Computed values

r²SCAN gives KNaTeO₃·3H₂O (P31c) an upper bound on the polarization switching barrier of 470 meV per atom, a polar well depth ΔE per atom (upper bound) of 114 meV per atom, an ideal polarisation reversal field (upper limit) of 479 MV/cm and an E_nonpolar − E_polar of 114 meV per atom.
r²SCAN+rVV10 gives NH₄Be₂(BO₃)F₂ (R3) an upper bound on the polarization switching barrier of 533 meV per atom and an E_nonpolar − E_polar of 533 meV per atom.